We ran r2SCAN on HgNa₂O₄Ti (#13) and found that its bulk modulus is 77 GPa. We ran r2SCAN on Na₂TeO₃ (disodium tellurite) (#9) and found that its bulk modulus is 38 GPa. When C₂K₂O₆Zn (#12) is calculated with r2SCAN, the bulk modulus is 64 GPa. When BSb (F-43m) is calculated with r2SCAN, the bulk modulus is 105 GPa. We ran r2SCAN on rhombohedral PZO (#161) and found that its bulk modulus is 82 GPa. Experimentally, PbZrO3 (Pbam) has a bulk modulus of 102 GPa. We ran r2SCAN+rVV10 on ClSeTl (#1) and found that its bulk modulus is 21 GPa. When cubic perovskite BZO is calculated with r2SCAN, the bulk modulus is 163 GPa. We ran r2SCAN+rVV10 on BaN₂RaZn (#129) and found that its bulk modulus is 59 GPa.